Q: What does MEAM (force field) give for the (1 1 0) α′-CoFe surface (t_film = 8.0 Å)?
A: The surface energy is 2.5 J/m².

Q: What does vdW-DF-cx give for the (1 0 1) theta-Al₂Cu surface (I4/mcm, #140) (t_film = 9.4 Å)?
A: The work function is 4.4 eV.